Simulation summary

PBEsol predicts that Si: silicon with 1 C and 4 O added, structure c5a92f has a ΔE vs. initial structure of -0.56 eV.